compound	system	theory	remark	result
stepped silicon (001)-(2×1) surface, rebonded SB edge structure, all other surface sites capped by H	reaction PH3(g) → PH2* + H* (dissociative adsorption) at the two atoms of the upper terrace's last dimer (bare Si and bare Si), 4.73 nm² cell	rev-vdW-DF2//r²SCAN+rVV10	r2SCAN+rVV10 missed its lab check on barriers	activation barrier (from the adsorbed state) 0.53 eV; transition-state energy (relative to the separated reactants) -0.31 eV; reverse barrier 1.85 eV
amorphous SiO$_2$ dried to 1.4 free OH per nm², with strained Si atoms exposed	reaction PH3 → PH2* + H* (with the H going to the surface's O, opening one of the surface's Si-O bonds), 1.45 nm² cell	HSE06-D3(BJ)//r²SCAN+rVV10	r2SCAN+rVV10 missed its lab check on barriers; one patch of a glass that a learned potential made; the slab has a lower form	activation barrier (from the adsorbed state) 1.00 eV; transition-state energy (relative to the separated reactants) 0.28 eV